Within vdW-DF-C09, a neutral Y interstitial in YRuIn5 (P4/mmm) (28-atom cell, from the pure elements) (remark: doubtful: it includes the strain energy of another functional's geometry) is found to have a formation enthalpy of -0.63 eV.
Within HSE06, a neutral Si antisite on the Cu site (next to 8 Cu and 2 Si) in triclinic CaCu₁₁Si (P1̄, No. 2) (26 atoms per supercell) is found to have a density of states N(E) averaged over approximately EF ± 0.4 eV of 0.248 states/eV per atom.